DFT results

[PBEsol] ordered SrPt₂Sn₀.₅Ge₀.₅Si (space group P4̄m2, No. 115), at 4 GPa: volume = 18.8 Å³ per atom
[r2SCAN] Nb₅CN₄ (space group R3̄m, No. 166), at 15 GPa: length of lattice vector a = 3.091 Å, c = 37.72 Å, calculated density = 8.501 g/cm^3, average nearest-neighbor distance = 2.168 Å, smallest first-neighbour distance of niobium = 2.153 Å, first-shell Nb bond distance (max.) = 2.237 Å
[mTASK] NiTiO₃ (space group R3̄, No. 148), R-3 order with 62% unlike pairs (remark: not the ground state): largest local spin magnetic moment μ_spin = 1.711 Bohr magnetons [experimental value: NiTiO3 (ilmenite, R-3): ordered moment = 2.25 μB (for Ni)]
[PBEsol] Ru₃Co (space group Immm, No. 71) (remark: doubtful: it relaxed to a cell whose proportions differ from the given one's by over 8%): total magnetic moment per atom = 0.29 Bohr magnetons per atom